Ca on Si's site in Ni3Si in Pm-3m was studied in r2SCAN, where its Bader charge on Ca equals 1.12 e, its μ(Ca) equals 0.01 μB, its V_rel equals 11.5 Å³ and its shortest calcium-nickel distance equals 2.59 Å.